Calculations on gaseous Fe(dmbd)(CO)2 (name: dicarbonyl(2,3-dimethylbutadiene)iron) with ωB97M-V//ωB97X-D3(BJ) (remark: not checked against measurements; a ground state's spin is unsure) yield an ionization energy without geometry relaxation of 7.20 eV, an adiabatic IP of 6.45 eV and an EA_adiab of 1.43 eV. Calculations on HF2⁻-induced B–O cleavage of the anionic cluster [B(OH)F2-OSiH3]⁻ (a borosilicate glass model) in water (3 further explicit waters, etchant at 1 mol/L, dissociative path) with LC-ωPBE-D3(BJ)/SMD//B3LYP-D4 (remark: this method missed its lab check; continuum solvation is poor at so high a charge) yield a reactant-complex free energy at 25 °C, referenced to the free reactants of 28.7 kJ mol⁻¹, a relative Gibbs free energy of the intermediate at 25 °C (bond broken and not replaced, separated reactants = 0) of 92.1 kJ mol⁻¹ and a G(product complex) − G(separated reactants) at 25 °C of 19.3 kJ mol⁻¹.